Within PBEsol, LuInS2 in R3m is found to have a static εr of 40.4. AgAlS4Sn in #82 (+0.8% biaxial strain in the (001) plane) was studied in r2SCAN, where its static εr equals 8.4.